Calculated properties

Formula & Case & Theory & Remark & Result \\
\hline
Cl-terminated Si(100)-(2×1) (one Cl per dimer atom) & etch step (*O)2(*SiCl)SiCl + HCl(g) → (*O)(*SiCl)SiCl2 + *OH (HCl breaking the Si-O back bond; O inserted in two of its back bonds), A$_{cell}$ = 1.18 nm² & transition-state theory on HSE06-D3(BJ)//r2SCAN+rVV10 with a CCSD(T) cluster correction & r2SCAN+rVV10 missed its lab check on barriers & log10 of the elementary-step rate per free surface site in s⁻¹ from the gas at p = 1 Torr and T = 25 °C -24.5; log10 of the elementary-step rate per free surface site in s⁻¹ from the gas at p = 1 Torr and T = 250 °C -12.9; log10 of the elementary-step rate per free surface site in s⁻¹ from the gas at p = 1 Torr and T = 600 °C -6.5; log₁₀[k(25 °C)/s⁻¹] for reaction from the adsorbed complex -18.7; log₁₀[k(250 °C)/s⁻¹] for reaction from the adsorbed complex -6.3 \\
alpha-cristobalite SiO$_2$ (101) surface, single silanol coverage 4.9 /nm² & reaction O-SiCl3* + H → O-SiCl2* + HCl (ligand's removal by a hydrogen atom; following O-H* + SiCl4 → O-SiCl3* + HCl; the grafted Si is bonded to one O of the surface), in-plane supercell area 1.63 nm² & transition-state theory on RPBE//r2SCAN+rVV10 & not checked against measurements & common logarithm of the barrier-crossing frequency per free site, in s⁻¹, from the gas at 1 Torr and 100 °C -1.7; common logarithm of the barrier-crossing frequency per free site, in s⁻¹, from the gas at 1 Torr and 200 °C -0.2; common logarithm of the barrier-crossing frequency per free site, in s⁻¹, from the gas at 1 Torr and 300 °C 0.9; common logarithm of the barrier-crossing frequency per free site, in s⁻¹, from the gas at 1 Torr and 400 °C 1.6 \\